First-principles data

Compound, Case, Functional, Remark, Result
clean iridium (111) surface, "ordered monolayer of the carboxylic acid C12H22O2 (R-COOH → RCOO* + ½ H2, R = undec-10-enyl), coverage 4.49 molecules nm⁻², 2 per surface cell", BEEF-vdW on rev-vdW-DF2 geometries, not checked against measurements; a thicker slab probably binds a little more strongly, energy of reaction per attached molecule starting from the unfunctionalised substrate and the gas (negative if downhill) -1.07 eV
unpassivated (110) face of rutile-structured TiO₂, "ordered monolayer of the carboxylic acid C12H25NO2 (R-COOH → RCOO* + H*, R = 11-aminoundecyl, H* on a surface anion), coverage 5.23 molecules nm⁻², 2 per surface cell", optB88-vdW on rev-vdW-DF2 geometries, "not checked against measurements; sensitive to the slab's thickness; not every molecule is bonded to the surface; protons moved, so the layer isn't quite the equation's product", energy of reaction per attached molecule starting from the unfunctionalised substrate and the gas (negative if downhill) -2.83 eV
unpassivated (110) face of rutile-structured SnO₂, "ordered monolayer of the alcohol C12H26O (R-OH → RO* + H*, R = dodecyl, H* on a surface anion), coverage 2.33 molecules nm⁻², 1 per surface cell", BEEF-vdW on rev-vdW-DF2 geometries, not checked against measurements; sensitive to the slab's thickness, energy of reaction per attached molecule starting from the unfunctionalised substrate and the gas (negative if downhill) -2.22 eV
clean titanium (0001) surface, "ordered monolayer of the carboxylic acid C9H18O2 (R-COOH → RCOO* + ½ H2, R = octyl), coverage 4.49 molecules nm⁻², 1 per surface cell", rev-vdW-DF2, "not checked against measurements; r2SCAN+rVV10's magnetism here may be an artefact; a carboxylate has bent over, and binds through its carbon too; without spin, though the layer may be magnetic", energy of reaction per attached molecule starting from the unfunctionalised substrate and the gas (negative if downhill) -5.49 eV; reaction energy per unit area relative to the uncoated surface and gas-phase molecules (negative = favorable) -24.7 eV/nm²
clean RuAl(110) surface, "ordered monolayer of the phosphonic acid C6H6F9O3P (R-PO(OH)2 → RPO3H* + ½ H2, R = 1H,1H,2H,2H-perfluorohexyl), coverage 3.19 molecules nm⁻², 2 per surface cell", rev-vdW-DF2, not checked against measurements; r2SCAN+rVV10's magnetism here may be an artefact, energy of reaction per attached molecule starting from the unfunctionalised substrate and the gas (negative if downhill) -2.33 eV; reaction energy per unit area relative to the uncoated surface and gas-phase molecules (negative = favorable) -7.4 eV/nm²; φ (uncoated substrate) 4.96 eV
clean TiN(100) surface, "ordered monolayer of the thiol C7H8S (R-SH → RS* + ½ H2, R = benzyl), coverage 3.74 molecules nm⁻², 1 per surface cell", rev-vdW-DF2, not checked against measurements, energy of reaction per attached molecule starting from the unfunctionalised substrate and the gas (negative if downhill) -1.56 eV; reaction energy per unit area relative to the uncoated surface and gas-phase molecules (negative = favorable) -5.8 eV/nm²; φ (uncoated substrate) 3.20 eV
clean NiAl(110) surface, "ordered monolayer of the sulfonic acid C8H18O3S (R-SO3H → RSO3* + ½ H2, R = octyl), coverage 3.46 molecules nm⁻², 2 per surface cell", r2SCAN+rVV10 on rev-vdW-DF2 geometries, not checked against measurements, energy of reaction per attached molecule starting from the unfunctionalised substrate and the gas (negative if downhill) -2.44 eV; φ (uncoated substrate) 4.88 eV
clean cobalt (0001) surface, "ordered monolayer of the phosphonic acid C18H39O3P (R-PO(OH)2 → RPO3* + H2, R = octadecyl), coverage 4.76 molecules nm⁻², 1 per surface cell", optB88-vdW on rev-vdW-DF2 geometries, not checked against measurements, energy of reaction per attached molecule starting from the unfunctionalised substrate and the gas (negative if downhill) -3.65 eV